## K$_{2}$Na$_{2}$BaSrO$_{4}$ (P-3m1), element: O
r²SCAN, initial state alone results
average oxygen 1s XPS binding energy (initial-state estimate): 526.25 eV
initial-state ΔE$_{B}$ of O 1s (max − min over sites): 1.48 eV

## RbSc3Ta2W2O16 (P2/c), element: O
r²SCAN, initial state alone results
average oxygen 1s XPS binding energy (initial-state estimate): 526.35 eV
initial-state ΔE$_{B}$ of O 1s (max − min over sites): 0.52 eV

## Na$_{4}$BaSrO$_{4}$ (P-3m1), element: O
r²SCAN, initial state alone results
average oxygen 1s XPS binding energy (initial-state estimate): 525.59 eV
initial-state ΔE$_{B}$ of O 1s (max − min over sites): 0.01 eV

## MgGeTeO$_{6}$ (P4$_{2}$nm), element: O
r²SCAN, initial state alone results
average oxygen 1s XPS binding energy (initial-state estimate): 527.22 eV
initial-state ΔE$_{B}$ of O 1s (max − min over sites): 0.13 eV